Simulation summary

According to ωB97X-D3(BJ), the homogeneous gas reaction in which PtCl2(CO) oxidatively adds N2H4 to afford Pt(NH2)2Cl2(CO) has a net charge on the Pt atom in reactant 1 by Hirshfeld partitioning of 0.41 e, a r_N–N (reacting bond, reactant 2) of 1.42 Å, an order of the reacting nitrogen-nitrogen bond in the second reactant from Mayer analysis of 1.08 and a reaction-site N charge in the second reactant from Hirshfeld population analysis of -0.23 e.
At the ωB97X-D3(BJ) level, the homogeneous gas reaction in which PtCl2(CO) oxidatively adds H2 to afford PtH2Cl2(CO) shows a net charge on the Pt atom in reactant 1 by Hirshfeld partitioning of 0.41 e, a r_H–H (reacting bond, reactant 2) of 0.76 Å and an order of the reacting hydrogen-hydrogen bond in the second reactant from Mayer analysis of 1.00.